Calculated properties

the gas-phase reaction CoCp(CO) + Si(NH2)4 → CoH(NHSi(NH2)3)Cp(CO), second reactant: a molecular model of an amino group; surface modeled: silicon nitride; ωB97X-D3(BJ); q_Hirshfeld(Co) in the first reactant 0.15 e; second reactant's reacting H–N bond length 1.01 Å; Mayer bond order in reactant 2 of the H–N bond involved in the reaction 0.95